Crystal, Symmetry, Case, Method, Remark, Result
Ca5In, P4/mmm, "neutral Ca vacancy (site 3 of 3), 24-atom cell", PBEsol, -, density of states within about 0.4 eV of the Fermi level 1.024 states/eV per atom
tetragonal NiCuZnAl, P4mm, "Sn replacing Al (Sn_{Al}), substituted fraction x = 1/8", HSE06, -, density of states within about 0.4 eV of the Fermi level 0.259 states/eV per atom
cubic AgCu4Sn, F-43m, -, WC, -, density of states within about 0.4 eV of the Fermi level 0.367 states/eV per atom
monoclinic Fe2Pd8Au, C2/m, -, HSE06, -, density of states within about 0.4 eV of the Fermi level 0.410 states/eV per atom; spin polarisation near the Fermi level -46.87 %; largest spin moment on one atom 3.821 μB
monoclinic In2Ga2STe5, Cm, "neutral interstitial Ga (Ga_{i}), 30-site supercell", PBEsol, -, density of states within about 0.4 eV of the Fermi level 0.238 states/eV per atom
TiNbCAs, P-3m1, "neutral C-on-Ti antisite, 32-atom cell", PBEsol, -, density of states within about 0.4 eV of the Fermi level 0.407 states/eV per atom
CaInB2O6, R-3, "Si substituting for B, 1 in 8", r2SCAN, -, density of states within about 0.4 eV of the Fermi level 0.443 states/eV per atom
monoclinic ordered Sn0.4Si0.2Ge0.4, Cm, "P replacing Ge (P_{Ge}) (next to 1 Ge, 1 Si and 2 Sn), x_P = 6.25%", rev-vdW-DF2, -, density of states within about 0.4 eV of the Fermi level 0.167 states/eV per atom
tetragonal PdNiCuGa, I-4m2, "Si replacing Ga (Si_{Ga}), substituted fraction x = 1/8", HSE06, -, density of states within about 0.4 eV of the Fermi level 0.229 states/eV per atom
CoAuSn6, R-3, "Al substituting for Co, 1 in 4", HISS, -, density of states within about 0.4 eV of the Fermi level 0.334 states/eV per atom
tetragonal Pb2HfRuO6, I4/m, "neutral O vacancy (V_{O}) (site 2 of 2), 30-site supercell", PBEsol, -, density of states within about 0.4 eV of the Fermi level 0.365 states/eV per atom; spin polarisation near the Fermi level -62.39 %; net spin moment of the cell 6 μB; largest spin moment on one atom 1.358 μB
tetragonal Mg3IrAu2, P4/mmm, "In replacing Mg (In_{Mg}) (next to 4 Au, 4 Ir and 6 Mg), substituted fraction x = 1/12", BEEF-vdW, "doubtful: the k-mesh, or the interpolation on it, may be too coarse", density of states within about 0.4 eV of the Fermi level 0.284 states/eV per atom
cubic TiMoMn4, F-43m, "Cd replacing Mn (Cd_{Mn}), substituted fraction x = 1/16", PBEsol, -, density of states within about 0.4 eV of the Fermi level 1.351 states/eV per atom
Ba6PtNi, P-31c, "Pd substituting for Pt, 1 in 4", LDA, -, density of states within about 0.4 eV of the Fermi level 0.865 states/eV per atom
tetragonal La2Pd2Pb, P4/mbm, "Al replacing Pb (Al_{Pb}), substituted fraction x = 1/6", HSEsol, -, density of states within about 0.4 eV of the Fermi level 0.474 states/eV per atom
tetragonal BaMg6Al2, P4/mmm, "Au replacing Mg (Au_{Mg}) (14-fold site), x_Au = 4.17%", PBEsol, -, density of states within about 0.4 eV of the Fermi level 0.436 states/eV per atom
Ir5In3, Cmmm, -, HSE06, -, density of states within about 0.4 eV of the Fermi level 0.482 states/eV per atom; shear modulus (Hill average) 98.94 GPa; Young's modulus (Hill average) 260.1 GPa; Poisson's ratio (Hill average) 0.315
hexagonal Ti4C3Sb, P6_3/mmc, "N replacing C (N_{C}) (site 2 of 2), x_N = 5.56%", TASK, -, density of states within about 0.4 eV of the Fermi level 0.391 states/eV per atom
monoclinic Fe2PtCo5Ni, Cm, -, PBEsol, -, density of states within about 0.4 eV of the Fermi level 1.097 states/eV per atom; spin polarisation near the Fermi level -47.57 %; largest spin moment on one atom 2.623 μB; energy of mixing from Fe2PtNi6 and Fe2PtCo6 in the C2/m structure 1.682 meV/atom
monoclinic FeCo4Pd3, Pm, -, BEEF-vdW, -, density of states within about 0.4 eV of the Fermi level 1.041 states/eV per atom; spin polarisation near the Fermi level -72.90 %; largest spin moment on one atom 2.919 μB
monoclinic ZrSc2Ir6Co3, C2/m, -, r2SCAN, -, density of states within about 0.4 eV of the Fermi level 0.865 states/eV per atom; spin polarisation near the Fermi level -12.45 %; shear modulus (Hill average) 87.98 GPa; Young's modulus (Hill average) 231.4 GPa; largest spin moment on one atom 2.066 μB; Poisson's ratio (Hill average) 0.315
monoclinic Ca2Pd6Ga, C2/m, -, BEEF-vdW, -, density of states within about 0.4 eV of the Fermi level 0.370 states/eV per atom
tetragonal Co4Ni6CuRu, I4/mmm, -, MS0, -, density of states within about 0.4 eV of the Fermi level 0.757 states/eV per atom; spin polarisation near the Fermi level -35.87 %; largest spin moment on one atom 1.984 μB
trigonal ordered PtSe1.6Te0.4, P-3m1, "P replacing Se (P_{Se}) (site 3 of 4), substituted fraction x = 1/24", BEEF-vdW, -, density of states within about 0.4 eV of the Fermi level 0.303 states/eV per atom